Calculated properties

| crystal | space group | system | functional | remark | result |
|---|---|---|---|---|---|
| Ta | Im-3m | S on Ta's site at the 1/2⟨111⟩ screw dislocation, Burgers vector 1/2⟨111⟩, line along ⟨111⟩, one defect per 8.5 Å of line | r²SCAN on PBEsol geometries | this method missed its lab check | binding energy to the dislocation (positive if they attract) 1.03 eV |
| an NbOI2-type monolayer of HfOF2 | - | relaxed from a polar start | PBEsol | not checked against measurements; it has no polar well | valence band maximum relative to the vacuum above -6.740 eV; conduction band minimum relative to the vacuum above -3.121 eV |
| adsorbate-free Rh(111) surface | - | ordered monolayer of the carboxylic acid C11H5F17O2 (R-COOH → RCOO* + ½ H2, R = 1H,1H,2H,2H-perfluorodecyl), 2.3 molecules per nm², 1 per cell | rev-vdW-DF2 | - | number of gauche bonds in the tails 0 per cell; mean number of bonds to the surface 2 per molecule; mean bond length from the molecule's O to the surface's Rh 2.08 Å |
| free-standing (110) slab of tetragonal (P42/nmc) Hf0.5Zr0.5O2 with 6 cation layers | - | indexed on a 3.6 × 3.6 × 5.2 Å cell, Hf and Zr in alternate planes, with 1 HCl taken up on each face per 26 Å² cell | r²SCAN+rVV10 | not checked against measurements; it may have no barrier to the lower form; only metastable | energy above the lowest structure found for this film 167 meV per cation |
| titanium carbide | Fm-3m, cubic | V_Ti–Cl complex, Cl next to 5 Ti and 6 C, host C displaced off the lattice sites | r²SCAN+rVV10 on rescaled r²SCAN geometries | not checked against measurements; the lowest interstitial has a host atom off its site, which may take a high barrier to reach; the lone vacancy reconstructs, with host C displaced off the lattice sites | binding energy of interstitial Cl to the vacancy (positive if they attract, without zero-point energy) 4.38 eV; binding energy of interstitial Cl to the vacancy (positive if they attract, with zero-point energy from r2SCAN) 4.37 eV |
| gallium antimonide | F-43m, cubic | Ga primary knock-on atom (PKA), bonded to 4 Sb, 144-atom cell at 0 K, kicked along [-1 0.15 0.55], 46° from pointing at a bonded neighbour, on a line that passes 1.2 Å from the Sb atom 4.9 Å ahead, one trajectory after a recoil of 24.8 eV | r²SCAN molecular dynamics | - | distance of the struck atom from its site (at 59.18 fs) 3.69 Å; distance of the struck atom from its site (at 86.93 fs) 3.69 Å; distance of the struck atom from its site (at 131.98 fs) 3.80 Å; distance of the struck atom from its site (at 193.94 fs) 3.53 Å; distance of the struck atom from its site (at 291.44 fs) 2.88 Å; distance of the struck atom from its site (at 433.94 fs) 1.81 Å |
| clean (-111) surface of monoclinic HfO2 | - | one impact of a neutral 25 eV Ne atom, incident along the normal, on a line that passes 0.80 Å from O 1.2 Å below the top and 1.59 Å from Hf 1.2 Å below the top, slab at 0 K, at the moment of the greatest force on the projectile | r²SCAN+rVV10 on r²SCAN geometries | not checked against measurements; one trajectory, not a mean | potential energy (relative to the slab at rest and the projectile far away) 10.58 eV |
| gas-phase reaction AlMeCl2 + HF → AlFCl2 + CH4 | - | - | transition-state theory on r²SCAN-D4//PBE0-D3(BJ) | not checked against measurements; the reactants first form a complex; the barrier from the reactants' complex may be much higher | log10 of the rate per molecule in s⁻¹ under 100 Pa of the co-reactant (200 °C) 5.8; log10 of the rate per molecule in s⁻¹ under 100 Pa of the co-reactant (300 °C) 5.2; log10 of the rate per molecule in s⁻¹ under 100 Pa of the co-reactant (400 °C) 4.8 |